Compound, Space group, System, experiment, Functional, Remark, Surface energy [J/m²]
rock salt germanium telluride(100), Fm-3m, 18.0 Å thick film, -, DFT-r2SCAN, doubtful: it includes the strain energy of another functional's geometry, 0.11
Co2ZrSi2, I4/mmm, "(100) surface, 3.7 Å film", -, DFT-PBEsol, -, 2.67
Fe2NiO3(001), I4/mmm, 6.5 Å thick film, -, PET-OMat-S (machine-learned potential), -, 0.58
TiVO4, I-4m2, "(100) surface, 7.5 Å film", -, PET-OMat-S (machine-learned potential), -, 0.47
TaSiC2(10-10), P6_3mc, 5.5 Å thick film, -, DFT-PBEsol, -, 1.90
zinc-blende HfC, F-43m, "(110) surface, 14.1 Å film", "HfC (phase not stated): mean surface energy 1.825 J/m² (1773 K, multiphase equilibrium)", DFT (LDA), doubtful: it includes the strain energy of another functional's geometry, 2.35
brannerite-type cadmium metavanadate(010), -, 5.3 Å thick film, -, DFT-PBE, doubtful: it includes the strain energy of another functional's geometry, 0.48
ordered Sc0.5Al0.5N(11-20), P3m1, 5.0 Å thick film, -, DFT-PBE, doubtful: it includes the strain energy of another functional's geometry, 1.66
AgGaSeTe, Cc, "(010) surface, 4.3 Å film", -, DFT-PBEsol, -, 0.28
trigonal tellurium(0001), P3_121, 9.9 Å thick film, -, PBEsol+D3, doubtful: it includes the strain energy of another functional's geometry, 0.51
yttrium niobate(010), Imm2, 13.2 Å thick film, -, PET-OMat-S (machine-learned potential), -, 0.75
ordered PbS0.8Se0.2(010), Immm, 5.9 Å thick film, -, DFT (LDA), doubtful: it includes the strain energy of another functional's geometry, 0.26
L10 NiFe(110), P4/mmm, 8.7 Å thick film, -, DFT-PBEsol, -, 2.81
ordered In0.5Al0.5N(010), Pna2_1, 13.3 Å thick film, -, DFT-PBEsol, -, 1.88
TaW6, C2/m, "(001) surface, 21.1 Å film", -, DFT (LDA), doubtful: it includes the strain energy of another functional's geometry, 4.19
MoAs2, C2/m, "(100) surface, 4.0 Å film", -, DFT-PBEsol, -, 1.37
TiCoSi(001), Pnma, 10.2 Å thick film, -, DFT-PBEsol, -, 3.01
BaAl4(100), I4/mmm, 9.2 Å thick film, -, DFT-PBE, -, 0.78
AlWMo(100), I4mm, 6.5 Å thick film, -, DFT-r2SCAN, -, 3.01
Fe3Co2Ni, Cmmm, "(010) surface, 5.8 Å film", -, MEAM (force field), -, 2.28
Pb3S2Se(001), Immm, 19.0 Å thick film, -, DFT-PBEsol, -, 0.50
θ-Al2Cu, I4/mcm, "(101) surface, 3.8 Å film", -, PET-MAD-S 1.6 (machine-learned potential), -, 1.25
NiCuAl2(110), P4/mmm, 8.3 Å thick film, -, DFT-PBE, -, 1.26
BaMnCoAs2(100), I-4m2, 6.0 Å thick film, -, SevenNet-l3i5 (machine-learned potential), -, 0.64
YRe2(10-10), P6_3/mmc, 14.1 Å thick film, -, DFT-r2SCAN, doubtful: it includes the strain energy of another functional's geometry, 2.12
Li2CoTiO4(010), C2/m, 5.9 Å thick film, -, DFT-PBE, doubtful, 1.09
PtAl(110), P4/mmm, 13.7 Å thick film, -, MEAM (force field), doubtful, 1.85
Mg3Sn(0001), P6_3/mmc, 12.9 Å thick film, -, r2SCAN+SOC, doubtful: it includes the strain energy of another functional's geometry, 0.54
BSbO4(110), I4_1/amd, 4.4 Å thick film, -, MACE-MPA-0 (machine-learned potential), -, 0.92
Si2CGe(100), Pmn2_1, 8.4 Å thick film, -, DFT-PBEsol, doubtful: it includes the strain energy of another functional's geometry, 0.83
ScZrGa2Ge2(010), Amm2, 3.9 Å thick film, -, PET-OMAD-S (machine-learned potential), -, 1.30
Li2Sr2CTe, Pmn21, "(100) surface, 4.1 Å film", -, DFT (LDA), doubtful: it includes the strain energy of another functional's geometry, 0.51